First-principles data

[r²SCAN ΔSCF on r²SCAN+rVV10 geometries] (0001) face of wurtzite-structure ZnO after hydroxylation, carrying 5.6 OH bridges per nm², surface Zn atom (bonded to 4 O; 1.2 Å below the adsorbate-free surface's top heavy atom) beside intact adsorbed trisilylamine, coverage = 0.92/nm2 (remark: its lab check passed, but had no case like this; the slab has an unscreened polarization field; the slab's own field lowers the top's lines by roughly 0.2 eV against the substrate's; its calibration, in a metal, may not carry over; at best metastable, as a reacted form is lower; a bond of the surface opens): Zn 2p3/2 binding energy (referenced to the vacuum level of the adsorbate-free surface, calibrated to one measured line) = 1024.62 eV